Calculated properties

## atomic F adlayer on the Al-terminated RuAl(100) surface, 9.8 F atoms per nm²
RPBE on rescaled rev-vdW-DF2 geometries results
remark: the same calculation in rev-vdW-DF2 missed its lab check on pure metals
⟨E$_{ads}$⟩ per F, reference HF(g) − ½ H$_2$(g), negative if exothermic: -1.42 eV

## atomic F adlayer on the Si-terminated TaSi$_2$(10$\bar{1}$2) surface, 9.8 F atoms per nm²
BEEF-vdW on rescaled rev-vdW-DF2 geometries results
remark: the same calculation in rev-vdW-DF2 missed its lab check on pure metals; the layer reconstructs the surface, and other reconstructions may be lower; metastable, as a structure with a displaced host atom lies lower
⟨E$_{ads}$⟩ per F, reference HF(g) − ½ H$_2$(g), negative if exothermic: -1.12 eV